Computed values

formula	case	method	remark	initial-state ΔBE(Zn 1s) vs. the Zn mean in the defect-free film [eV]	initial-state ΔBE(Zn 1s) vs. the same atom without the defect [eV]
InGaZnO4 (amorphous, quench rate = 270 K/ps)	Zn atom (bonded to 4 O; 3.82 Å from the defect) at an O vacancy (charge +2; the missing O was bonded to 2 In and 1 Ga; nearest metals In at 2.6 Å, In at 2.6 Å, Zn at 2.8 Å, In at 2.9 Å and Ga at 3.1 Å)	DFT-r2SCAN	not checked against measurements; a learned potential made the glass; without the cell's charged background, about 0.2 eV higher per unit of positive charge; with the core hole its sign may differ	0.80	0.17